{"compound": "Mg4Au3Ga", "space_group": "P4/mmm, no. 123", "system": "(110) slab, d_slab = 11.6 Å", "method": "DFT-PBEsol", "surface energy [J m⁻²]": 0.89}
{"compound": "Fe2PdNi2", "space_group": "P4/mbm, no. 127", "system": "(100) slab, d_slab = 10.1 Å", "method": "DFT-PBEsol", "surface energy [J m⁻²]": 2.23}
{"compound": "Mg4NbRh5", "space_group": "P4/mmm, no. 123", "system": "(101) slab, d_slab = 12.2 Å", "method": "rev-vdW-DF2", "remark": "doubtful: it includes the strain energy of another functional's geometry", "surface energy [J m⁻²]": 2.15}
{"compound": "Rb2LiRhBr6", "space_group": "P-3m1", "system": "(10-10) surface, 18.9 Å film", "method": "PET-MAD-S 1.6 (machine-learned potential)", "surface energy [J m⁻²]": 0.13}
{"compound": "PtNi2", "space_group": "C2/m, no. 12", "system": "(100) slab, d_slab = 15.4 Å", "method": "DFT-PBEsol", "surface energy [J m⁻²]": 2.56}
{"compound": "ScNbGe", "space_group": "P4/nmm, no. 129", "system": "(001) slab, d_slab = 14.8 Å", "method": "DFT-r2SCAN", "surface energy [J m⁻²]": 1.11}
{"compound": "Sr2HgGe", "space_group": "Fm-3m, no. 225", "system": "(110) slab, d_slab = 13.6 Å", "method": "AM05", "remark": "doubtful: it includes the strain energy of another functional's geometry", "surface energy [J m⁻²]": 0.76}
{"compound": "In3Te2", "space_group": "R-3m, no. 166", "system": "(11-20) slab, d_slab = 4.3 Å", "method": "DFT-PBEsol", "surface energy [J m⁻²]": 0.33}